DFT results

homogeneous gas-phase silylation step ZrF4 + SiH4 → Zr(SiH3)F3 + HF by PW6B95-D3(BJ)//ωB97X-D3(BJ) (remark: not checked against measurements) -> enthalpy of reaction at 298 K 220.9 kJ/mol